Computed values

Formula  Case  Method  Remark  Result
amorphous LaAlO3  reaction Al-O + H2 → Al-H + H-O of one molecule with one Al-O bond, mean over 3 typical bonds  PBE0-D3(BJ) on r²SCAN+rVV10 geometries  the same calculation in r2SCAN+rVV10 missed its lab check on reaction energies; a learned potential made the glass; the search is unsure in glasses with a metal; many such bonds gave no path; at some sites the attacked bond doesn't fully break  energy of the product minus that of the free molecule plus the empty glass 1.41 eV
CH2CCHCC* → CHCCHCC* + H* on the Al-terminated NiAl(100) surface  -  RPBE//rev-vdW-DF2  not checked against measurements  reaction energy for separately adsorbed reactants and products -0.39 eV
hydroxylated monoclinic HfO2(-111), with 2.3 terminal OH, 2.3 bridging OH and 2.3 H2O per nm²  reaction O-H* + AlMe2(OiPr) → O-AlMe(OiPr)* + CH4 (first ligand exchange), 1.31 nm² cell  HSE06-D3(BJ)//r²SCAN+rVV10  not checked against measurements  reaction energy ΔE, separated reactants → separated products -4.01 eV; energy change from the separated reactants to the separated products, at the energetically preferred site found -4.03 eV; ΔE_rxn from the separated reactants to the adsorbed products, prior to desorption -4.29 eV; product desorption energy 0.27 eV
the reaction CH2NH2* → CH2* + NH2* on Si-terminated Mo5Si3(110)  -  rev-vdW-DF2  not checked against measurements  reaction energy for separately adsorbed reactants and products -0.92 eV
GeSe with an amorphous structure  reaction Ge-Ge + HCl → Ge-Cl + H-Ge of one molecule with one Ge-Ge bond, at one 2.52 Å bond picked as typical, with the attacked Ge bonded to 4 Ge, and the leaving Ge to 2 Se and 2 Ge at angles of 85°, 114° and 120° to the bond  r²SCAN+rVV10  this method missed its lab check on reaction energies; a learned potential made the glass; other bonds change too  energy of the product minus that of the free molecule plus the empty glass 1.29 eV
reaction Ni(Me-amd)2* + H* → Ni(Me-amd)* + HMe-amd* on Ni/Si-terminated NiSi(010) (axes b < a < c)  HMe-amd: N,N'-dimethylacetamidine, Me-amd: N,N'-dimethylacetamidinate  r²SCAN+rVV10//rev-vdW-DF2  this method puts whole depositions too far uphill; the surface itself rearranges  reaction energy for separately adsorbed reactants and products -0.90 eV
the reaction SiH3Cl* → SiH3* + Cl* on Si-terminated tetragonal WSi2(112) precovered with 12.9 O per nm²  1.24 nm² cell  optB88-vdW//rev-vdW-DF2  not checked against measurements; the surface itself rearranges; it may split as it lands; may include a further rebuilding of the surface  reaction energy for separately adsorbed reactants and products -0.50 eV
surface-fluorinated α-Al2O3(0001), 15.3 F nm⁻²  ligand transfer F* + SnCl4 → Cl* + SnFCl3, which hands Cl to a top Al atom (originally bonded to 3 O and 3 F), periodic surface cell, 1.37 nm² in area  HSE06-D3(BJ)//r²SCAN+rVV10  not checked against measurements; a surface atom is also pulled from its site  ΔE_rxn (separated reactants → adsorbed products, before desorption) 2.10 eV
decomposition of surface-bound CH3O to surface-bound CH3 and oxygen adatom on Rh(100)  -  rev-vdW-DF2  not checked against measurements  reaction energy for separately adsorbed reactants and products -0.17 eV
Co(0001) with 1.2×10¹⁴ F/cm² on its terrace  etch step *CoF + *F → CoF2(g) (the Co is an adatom, and takes F from the terrace), periodic surface cell, 0.84 nm² in area  RPBE//r²SCAN+rVV10  not checked against measurements; the initial surface has a lower form  reaction energy to the adsorbed product in its lowest form found 0.04 eV
the reaction CH3N(CH)CH* → CH3NCH* + CH* on Al/Ru-terminated RuAl(110)  -  rev-vdW-DF2  not checked against measurements  reaction energy for separately adsorbed reactants and products -1.19 eV
Si(100)-(2×1):F with one F per dimer atom  etch step F(g) → F (on the site's neighbour Si), with the surface's Si-Si parted (the first reaction of F• near the Si-Si back bond of (*Ge)(*Si)(*SiF)SiF; Ge in place of one of the site's Si neighbours), simulation box with 1.18 nm² in-plane area  r²SCAN+rVV10  not checked against measurements  energy of reaction (infinitely separated reactants to product) -3.35 eV
MoCl5* + Si* ⟶ MoCl4* + SiCl* on the mixed Mo-Si termination of tetragonal MoSi2(110)  -  RPBE//rev-vdW-DF2  this method puts whole depositions too far uphill  reaction energy for separately adsorbed reactants and products -0.34 eV
step Al(CH3)2Cl* + CuI* → Al(CH3)2ClI* + Cu* on θ-CuAl2(101) terminated by Al/Cu  -  RPBE//rev-vdW-DF2  this method puts whole depositions too far uphill  reaction energy for separately adsorbed reactants and products 0.26 eV
Ge(111) with one Br bonded to every outermost Ge atom  etch step (*Ge)3GeBr + Cl2(g) → (*Ge)2GeBrCl + *GeCl (Cl2 breaking the Ge-Ge back bond), periodic surface cell, 1.25 nm² in area  HSE06-D3(BJ)//r²SCAN+rVV10  not checked against measurements; other bonds change too  product energy with respect to the separated reactants 0.15 eV
N2H4(ads) → NH2NH(ads) + H(ads) on Mo(321) at a N(CH3)2 precoverage of 3.6 nm⁻²  slab area 1.11 × 10⁻¹⁴ cm² per cell  rev-vdW-DF2  not checked against measurements  reaction energy for separately adsorbed reactants and products -1.43 eV